According to HSE, the (010) face of BaLa₅Sb₆ (C2/m) (20.8 Å thin film) (remark: doubtful: the cells may differ in a second way, such as a distortion that only some of them made, so their differences needn't come from the stated change) has a work function φ of 3.5 eV.